Computed values

When thermal ALD of Mo on Mo(110) using MoO2I2 and O2 (doses: 10 Pa for 2 s then 100 Pa for 10 s, with 5 s purges) is calculated with a mean-field microkinetic model on RPBE//rev-vdW-DF2 (worse than guessing on published processes) (remark: this model missed its lab check; saturation is unsure, as dense layers rebuild the surface; no growth of Mo, with solid Mo4O11 favoured; that may be false, as this functional puts deposition too far uphill), the net areal density of Mo atoms added per cycle at 100 °C is 0.00 atoms/nm², the net areal density of Mo atoms added per cycle at 200 °C is 0.00 atoms/nm², the net areal density of Mo atoms added per cycle at 300 °C is 0.00 atoms/nm² and the net areal density of Mo atoms added per cycle at 400 °C is 0.00 atoms/nm².